{"formula": "alpha-TiO", "xc": "r²SCAN", "remark": "the magnetic order is undecided", "maximum local magnetic moment [Bohr magnetons]": 0.23, "spontaneous magnetization [T]": 0.00, "absolute value of the spin polarization at EF [%]": 0.0, "energy gain of the FM state over the most stable alternative spin configuration [meV per magnetic atom]": -3}
{"formula": "Sc8B2C3", "sg": "R-3m", "xc": "r²SCAN", "maximum local magnetic moment [Bohr magnetons]": 0.07, "spontaneous magnetization [T]": 0.01, "absolute value of the spin polarization at EF [%]": 6, "energy gain of the FM state over the most stable alternative spin configuration [meV per magnetic atom]": 7}
{"formula": "MnRhAl2", "sg": "P4/mmm", "xc": "r²SCAN", "maximum local magnetic moment [Bohr magnetons]": 3.15, "spontaneous magnetization [T]": 0.00, "absolute value of the spin polarization at EF [%]": 0.0, "energy gain of the FM state over the most stable alternative spin configuration [meV per magnetic atom]": -26.5}
{"formula": "CuNi2FeO4", "sg": "Cmmm", "xc": "r²SCAN+U", "maximum local magnetic moment [Bohr magnetons]": 3.94, "spontaneous magnetization [T]": 0.15, "absolute value of the spin polarization at EF [%]": 48}
{"formula": "CaNiC", "sg": "P4/mmm", "xc": "r²SCAN", "remark": "the magnetic order is undecided", "maximum local magnetic moment [Bohr magnetons]": 0.33, "spontaneous magnetization [T]": 0.00, "absolute value of the spin polarization at EF [%]": 0.0, "energy gain of the FM state over the most stable alternative spin configuration [meV per magnetic atom]": -3}
{"formula": "Ac3Si3F2", "sg": "Cmcm", "xc": "r²SCAN+rVV10", "remark": "the magnetic order is undecided", "maximum local magnetic moment [Bohr magnetons]": 0.18, "spontaneous magnetization [T]": 0.05, "absolute value of the spin polarization at EF [%]": 1, "energy gain of the FM state over the most stable alternative spin configuration [meV per magnetic atom]": 0.0}
{"formula": "MnF4", "sg": "P43212", "xc": "r²SCAN+U", "maximum local magnetic moment [Bohr magnetons]": 2.35, "spontaneous magnetization [T]": 0.00, "energy gain of the FM state over the most stable alternative spin configuration [meV per magnetic atom]": -4}
{"formula": "Rh2Sn", "sg": "Pnma", "xc": "r²SCAN", "remark": "the magnetic order is undecided", "maximum local magnetic moment [Bohr magnetons]": 0.21, "spontaneous magnetization [T]": 0.08, "absolute value of the spin polarization at EF [%]": 25, "energy gain of the FM state over the most stable alternative spin configuration [meV per magnetic atom]": 4}
{"formula": "Li2Ni3O5", "sg": "C2/m", "xc": "r²SCAN+U", "remark": "the magnetic order is undecided", "maximum local magnetic moment [Bohr magnetons]": 1.48, "spontaneous magnetization [T]": 0.55, "absolute value of the spin polarization at EF [%]": 100, "energy gain of the FM state over the most stable alternative spin configuration [meV per magnetic atom]": 1}
{"formula": "Li2CoCrO4", "sg": "P2/m", "xc": "r²SCAN+U", "maximum local magnetic moment [Bohr magnetons]": 2.39, "spontaneous magnetization [T]": 0.00, "energy gain of the FM state over the most stable alternative spin configuration [meV per magnetic atom]": -30}
{"formula": "Li4Ni3Ti2O9", "sg": "C2/m", "xc": "r²SCAN+U", "remark": "the magnetic order is undecided", "maximum local magnetic moment [Bohr magnetons]": 1.68, "spontaneous magnetization [T]": 0.44, "energy gain of the FM state over the most stable alternative spin configuration [meV per magnetic atom]": 0.0}
{"formula": "hexagonal BaVSe3", "xc": "r²SCAN", "maximum local magnetic moment [Bohr magnetons]": 1.45, "spontaneous magnetization [T]": 0.09, "absolute value of the spin polarization at EF [%]": 89, "energy gain of the FM state over the most stable alternative spin configuration [meV per magnetic atom]": 29}
{"formula": "rutile-type PdF2", "sg": "P42/mnm", "xc": "r²SCAN+rVV10", "maximum local magnetic moment [Bohr magnetons]": 1.33, "spontaneous magnetization [T]": 0.00, "energy gain of the FM state over the most stable alternative spin configuration [meV per magnetic atom]": -123.9}
{"formula": "VNiSb", "sg": "F-43m", "xc": "r²SCAN", "maximum local magnetic moment [Bohr magnetons]": 1.91, "spontaneous magnetization [T]": 0.46, "absolute value of the spin polarization at EF [%]": 100, "energy gain of the FM state over the most stable alternative spin configuration [meV per magnetic atom]": 41}
{"formula": "LaCrF6", "sg": "R-3", "xc": "r²SCAN", "remark": "the magnetic order is undecided", "maximum local magnetic moment [Bohr magnetons]": 2.38, "spontaneous magnetization [T]": 0.37, "energy gain of the FM state over the most stable alternative spin configuration [meV per magnetic atom]": 0.0}
{"formula": "SrOsO3", "sg": "Pm-3m", "xc": "r²SCAN", "maximum local magnetic moment [Bohr magnetons]": 0.85, "spontaneous magnetization [T]": 0.00, "absolute value of the spin polarization at EF [%]": 0.0, "energy gain of the FM state over the most stable alternative spin configuration [meV per magnetic atom]": -8}
{"formula": "CeThRu4B4", "sg": "F222", "xc": "r²SCAN", "maximum local magnetic moment [Bohr magnetons]": 0.69, "spontaneous magnetization [T]": 0.05, "absolute value of the spin polarization at EF [%]": 51}
{"formula": "delafossite AgFeO2", "sg": "R-3m", "xc": "r²SCAN+rVV10", "maximum local magnetic moment [Bohr magnetons]": 3.87, "spontaneous magnetization [T]": 0.00, "energy gain of the FM state over the most stable alternative spin configuration [meV per magnetic atom]": -42}
{"formula": "RbNb3S6", "sg": "P-3m1", "xc": "r²SCAN", "remark": "the magnetic order is undecided", "maximum local magnetic moment [Bohr magnetons]": 0.14, "spontaneous magnetization [T]": 0.01, "absolute value of the spin polarization at EF [%]": 13, "energy gain of the FM state over the most stable alternative spin configuration [meV per magnetic atom]": 3}
{"formula": "CrTe2Cl", "sg": "Cmcm", "xc": "r²SCAN+rVV10", "maximum local magnetic moment [Bohr magnetons]": 2.88, "spontaneous magnetization [T]": 0.00, "absolute value of the spin polarization at EF [%]": 0.0, "energy gain of the FM state over the most stable alternative spin configuration [meV per magnetic atom]": -21}
{"formula": "KMo3O9", "sg": "C2/m", "xc": "r²SCAN+U", "maximum local magnetic moment [Bohr magnetons]": 0.27, "spontaneous magnetization [T]": 0.00, "energy gain of the FM state over the most stable alternative spin configuration [meV per magnetic atom]": -51}
{"formula": "Zr6MnTe2", "sg": "P-62m", "xc": "r²SCAN+rVV10", "maximum local magnetic moment [Bohr magnetons]": 2.71, "spontaneous magnetization [T]": 0.14, "absolute value of the spin polarization at EF [%]": 10, "energy gain of the FM state over the most stable alternative spin configuration [meV per magnetic atom]": 30}
{"formula": "Nb3AsTeI5", "sg": "Pm", "xc": "r²SCAN+rVV10", "maximum local magnetic moment [Bohr magnetons]": 0.39, "spontaneous magnetization [T]": 0.00}
{"formula": "YbAl2C2", "sg": "P-3m1", "xc": "r²SCAN", "remark": "the magnetic order is undecided", "maximum local magnetic moment [Bohr magnetons]": 0.20, "spontaneous magnetization [T]": 0.03, "absolute value of the spin polarization at EF [%]": 82, "energy gain of the FM state over the most stable alternative spin configuration [meV per magnetic atom]": 1}
{"formula": "HfCoGe", "sg": "P-62m", "xc": "r²SCAN", "maximum local magnetic moment [Bohr magnetons]": 1.28, "spontaneous magnetization [T]": 0.00, "absolute value of the spin polarization at EF [%]": 0.0, "energy gain of the FM state over the most stable alternative spin configuration [meV per magnetic atom]": -67}
{"formula": "Ni2ZrGe", "sg": "P63/mmc", "xc": "r²SCAN", "remark": "the magnetic order is undecided", "maximum local magnetic moment [Bohr magnetons]": 0.12, "spontaneous magnetization [T]": 0.05, "absolute value of the spin polarization at EF [%]": 34, "energy gain of the FM state over the most stable alternative spin configuration [meV per magnetic atom]": 1.3}
{"formula": "CaPaP2", "sg": "I41/amd", "xc": "r²SCAN", "maximum local magnetic moment [Bohr magnetons]": 0.37, "spontaneous magnetization [T]": 0.00, "absolute value of the spin polarization at EF [%]": 0.0, "energy gain of the FM state over the most stable alternative spin configuration [meV per magnetic atom]": -6.1}
{"formula": "Ba6AuInN2", "sg": "P21/m", "xc": "r²SCAN", "maximum local magnetic moment [Bohr magnetons]": 0.42, "spontaneous magnetization [T]": 0.03, "absolute value of the spin polarization at EF [%]": 35, "energy gain of the FM state over the most stable alternative spin configuration [meV per magnetic atom]": 9}
{"formula": "Li3CoF6", "sg": "Pna21", "xc": "r²SCAN+U", "remark": "the magnetic order is undecided", "maximum local magnetic moment [Bohr magnetons]": 3.13, "spontaneous magnetization [T]": 0.00, "energy gain of the FM state over the most stable alternative spin configuration [meV per magnetic atom]": 0.0}
{"formula": "Mn2SeS", "sg": "P-6m2", "xc": "r²SCAN", "maximum local magnetic moment [Bohr magnetons]": 4.27, "spontaneous magnetization [T]": 0.00, "energy gain of the FM state over the most stable alternative spin configuration [meV per magnetic atom]": -199}
{"formula": "Sr3Mn4Hg2P6", "sg": "C2/m", "xc": "r²SCAN+rVV10", "maximum local magnetic moment [Bohr magnetons]": 3.89, "spontaneous magnetization [T]": 0.00, "energy gain of the FM state over the most stable alternative spin configuration [meV per magnetic atom]": -308}
{"formula": "GaCrO3", "sg": "R3c", "xc": "r²SCAN+U", "maximum local magnetic moment [Bohr magnetons]": 2.47, "spontaneous magnetization [T]": 0.72, "energy gain of the FM state over the most stable alternative spin configuration [meV per magnetic atom]": 6}